| Formula | Symmetry | Case | Theory | Remark | Result |
|---|---|---|---|---|---|
| VSe₅ | Cmcm | at a temperature of 300 K | r2SCAN+rVV10 | metallic, and in good metals electrons carry most of the heat; the lattice part leaves out scattering by electrons, so may be too high | phononic part of the thermal conductivity for heat flow along the crystallographic a axis 8.6 W/(m·K); lattice contribution to the b-axis thermal conductivity 1.1 W/(m·K); c-axis lattice thermal conductivity 3.7 W/(m·K) |
| ordered Zr₀.₂₅Ti₀.₇₅N | Pm3̄m | at a temperature of 600 K | r2SCAN | metallic, and in good metals electrons carry most of the heat; by r2SCAN, their part is 33 W/(m K) at 300 K; the lattice part leaves out scattering by electrons, so may be too high | lattice thermal conductivity 11 W/(m·K); lattice contribution to thermal conductivity in the isotopically pure limit 11 W/(m·K); κ_L at 100 nm grain size 6.9 W/(m·K); thermal diffusivity α (lattice only) 2.8 mm²/s; C_V 3.76 MJ/(m³ K); heat-capacity-weighted mean anharmonic linewidth relative to frequency (%) 3.9 |